Simulation summary

* RuNiMg4La2 (space group Amm2): r2SCAN meta-GGA quadrupole coupling size (Ru) 149 MHz, highest NQR line (Ru) 44.3 MHz
* TiVMo2O6 (space group R3): r2SCAN+U mean electron mass 9.00 electron masses
* CaRh3ZnSi (space group P-6m2): r2SCAN meta-GGA (remark: metallic, and in good metals electrons carry most of the heat) bulk over shear modulus 2.74, longitudinal sound speed 5.39 km/s, transverse sound speed 2.67 km/s, mean sound speed 3.00 km/s, Debye temperature 350 K, minimum lattice thermal conductivity 0.92 W/(m K)
* Bi2FeCe4 (space group I4/mmm): r2SCAN+rVV10 volume 29.1 Å³ per atom
* Al8LaSr3 (space group P3m1): r2SCAN meta-GGA interband ε2 (3 eV) 13, interband ε2 (5 eV) 5.7
* TlZnPuS3 (space group Cmcm): r2SCAN+rVV10 electron mass (along c) 2.1 m_e, electron mass (along a) 4.4 m_e, electron mass (along b) 29 m_e
* NbNa2RbO4 (space group I-42m): r2SCAN meta-GGA electrons per atom (filled shells, Rb 4p) 6.0, band centre from the valence band top (filled shells, Rb 4p) -8.46 eV, electrons per atom (filled shells, Nb 4d) 2.7, band centre from the valence band top (filled shells, Nb 4d) -2.15 eV, electrons per atom (filled shells, O 2p) 5.0, band centre from the valence band top (filled shells, O 2p) -0.99 eV
* CuPt2Hf (space group P4/mmm): r2SCAN meta-GGA volume 15.8 Å³ per atom